First-principles data

Crystal	Space group	Theory	Remark	Formation energy [eV/atom]
MgScLuO4	I4mm	SevenNet-0 (machine-learned potential)	-	-2.97
ordered Ta0.25Nb0.75O2	P2/m	r2SCAN	-	-2.77
AgBiCl4	C2/m	PBE+D4	-	-0.89
HfTa	R-3m	PBEsol	-	0.22
SbVTe4	P-6m2	LDA	doubtful: it includes the strain energy of another functional's geometry	-0.06
Bi2SbSe3	P3m1	PBE+D3(BJ)	-	-0.30
Ni3Cd3S4	Pm	PET-OMat-S (machine-learned potential)	-	-0.33
NbRe3S4Se4	Pm	r2SCAN	doubtful: it includes the strain energy of another functional's geometry	-0.59